compound; symmetry; system; method; remark; result
4H-carborundum; -; Mo substitutional on Si, 4H polytype, charge -1, spin 3/2, on the quasi-cubic site of Si, about Cs symmetry, nucleus: Si with 4 C at 1.85 to 1.91 Å, 3.06 Å from the atom with the most spin, mean of 3 alike; HSE06 hybrid DFT; the isotropic part lacks core polarization; "²⁹Si Fermi contact term -17.0 MHz; A_dip(²⁹Si) (A∥ = A_iso + 2A_dip) -0.93 MHz"
Ti (titanium); P63/mmc, no. 194; Rh hopping between interstitial positions; optB86b-vdW on r2SCAN geometries; the same calculation in r2SCAN missed its lab check; energy of the highest transition state relative to the substitutional impurity 1.78 eV
substitutional indium (In_Hf) near the interface in an amorphous HfO2-on-InGa3Zn2O8 stack, both layers amorphous; -; within a-HfO2, 1.8 Å beyond interface 1, first shell of 6 O; HSE06 hybrid DFT; one site in one model; "net magnetic moment (spin only) in charge state +1 0.00 Bohr magnetons; shortest interatomic distance from the In atom to a bonded neighbour, O, charge state +1 2.077 Å; intrinsic atomic orbital charge, In atom, q = +1 1.17 e"
monoclinic (P21/c) ZrO2 with Sc on 6.25% of the cation sites and H on 3.12% of the anion sites; -; stress-free, one quasi-random Zr30Sc2O62H2 cell; DFT-LDA; not checked against measurements; ΔE relative to the polar Pca2_1 phase -44.2 meV per formula unit
fluorinated m-HfO2(-111) slab with 18.3 F atoms per nm² of surface; -; "Cl atom (bonded to Al; one of 2 alike) of intact adsorbed AlCl3, 0.76 nm⁻² coverage"; PBEsol ΔSCF on r2SCAN+rVV10 geometries; "its lab check passed, but had no case like this; the surface is metastable, as it has a lower form; a bond of the surface opens"; Cl 2p3/2 core-level binding energy (CLBE, from the surface's pre-adsorption vacuum level, aligned to one measured peak) 205.67 eV
tetragonal molybdenum monoboride; -; -; HSE06 hybrid DFT; not checked against measurements; "a-axis ρ₀λ figure of merit in the constant-mean-free-path approximation 9.32 ×10⁻¹⁶ Ω m²; (ρ₀λ)_c, constant mean free path 14.2 ×10⁻¹⁶ Ω m²; direction-averaged ρ₀λ product (constant mean free path approximation) 10.5 ×10⁻¹⁶ Ω m²"
the reaction Hf(NH)I3* → HfNI3* + H* on Hf/N-terminated HfN(100); -; -; rev-vdW-DF2; this method missed its lab check; energy barrier for the surface reaction from the adsorbed initial state 1.78 eV
antiparallel bilayer of CdI2-type ZnCl2 on GaS with its upper layer shifted 7/12 of the cell's long diagonal from AbbA AcB stacking; -; notation read upward, anions as capital letters, coherently strained to a shared lattice, AbbA-BaC at 1/3; r2SCAN+rVV10; not checked against measurements; "stacking energy relative to AbbA BaC 7.84 meV per unit cell; interlayer separation measured between the facing planes of atoms 3.209 Å; potential step ΔV (upper minus lower vacuum) 73.2 mV"
a-InGaZnO4 (6.9 OH/nm²); -; gain peak (mostly the O-H stretch of OH bonded to Ga) in the infrared difference spectrum (after less before, reacting groups only, field normal to the surface, 20 cm-1 line width) of the step O-H* + SiMe3(NMe2) → O-SiMe3* + HNMe2, cell area 1.2 nm²; r2SCAN+rVV10; "not checked against measurements; one small patch, and a learned potential made the glass; the product may have lower forms"; height-matched single-line IR intensity gained per simulation cell 2.0 km/mol
HfSiO4; I41/amd; Cu on Hf's site, charge -2, spin 1/2, about C2v symmetry, nucleus: O with 1 Si at 1.62 Å, 1 Cu at 2.06 Å and 1 Hf at 2.19 Å, 2.06 Å from the atom with the most spin, mean of 2 alike; DD-PBE0 on HSE06 geometries; -; "isotropic hyperfine parameter a for ¹⁷O -44.8 MHz; ¹⁷O dipolar hyperfine coupling T (A∥ = a_iso + 2T) -6.54 MHz; electric quadrupole interaction constant eQV_zz/h of O-17 3.48 MHz; integrated spin magnetization in the atom's Voronoi volume 0.035 electrons"
a-InGaZnO (In:Ga:Zn = 1:3:2) with one O atom replaced by F; -; fluoride-type F with bonds of 2.03 Å to Ga and of 2.04 and 2.13 Å to Zn, defect in the +1 state; r2SCAN meta-GGA; a learned potential made the glass; "maximum harmonic wavenumber ν̃_max of the defect atoms, host held fixed 382 cm-1; net Bader charge of that fluorine atom -0.80 e"
Si(001)-2×1 with H termination; -; reaction CH3(g) + H* → CH4(g) (abstraction by a radical) at a surface Ge atom next to Si, 2.36 nm² supercell; rev-vdW-DF2//r2SCAN+rVV10; not checked against measurements; "reactant adsorption energy (negative if bound) -0.14 eV; ΔE_rxn (separated reactants → separated products) -1.62 eV; E(adsorbed products before desorption) − E(separated reactants) -1.76 eV; volatile by-product desorption energy 0.14 eV"
antiferrodistortive strontium titanium trioxide; -; Ru substitutional on Ti, charge 0, spin 1, about C1 symmetry, nucleus: Sr with 12 O at 2.65 to 2.87 Å, 3.39 Å from the atom with the most spin; PBEsol on HSE06 geometries; some of the distortion may be the host's own; integrated spin magnetization in the atom's Voronoi volume 0.003 electrons
gaseous Rh(CO)(PMe3); -; name: carbonyl(trimethylphosphine)rhodium; binary-encounter-Bethe (BEB) theory on G0W0 levels//ωB97X-D3(BJ); not checked against measurements; "electron-impact TICS at 50 eV 23.6 Å²; electron-impact TICS at 70 eV 24.6 Å²; electron-impact TICS at 100 eV 23.8 Å²; electron-impact TICS at 200 eV 18.9 Å²; electron-impact TICS at 500 eV 11.1 Å²; electron-impact TICS at 1000 eV 6.75 Å²"
otherwise hydrogen-terminated Si(001)-2×1 surface; -; "reaction GeCl3* + H* → GeCl2* + HCl(g) (elimination from an adsorbed fragment; the group's Cl leaves with the other site's H) at the two atoms of one dimer (Si-GeCl3 and Si-H), 2.36 nm² supercell"; transition-state theory on HSE06-D3(BJ)//r2SCAN+rVV10; "not checked against measurements; the products lie above the transition state; the saddle may be that of another motion"; "log₁₀[k(400 °C)/s⁻¹] for the barrier-crossing step -6.0; log₁₀[k(600 °C)/s⁻¹] for the barrier-crossing step -1.4; log₁₀[k(800 °C)/s⁻¹] for the barrier-crossing step 1.6; log₁₀[k(1000 °C)/s⁻¹] for the barrier-crossing step 3.6"
diffusion of the interstitial O along the coincidence interface of Al-terminated θ-CuAl2(001) with Ta-terminated WC-type TaN(0001); -; domain-matched at 3:15 surface unit cells, 15° twist, TaN carrying strains of 0.1% and -3.7%; GGA-PBEsol; "the same calculation in r2SCAN missed its lab check; an idealized interface"; defect formation energy at the boundary minus that of the same defect in bulk CuAl2 -0.69 eV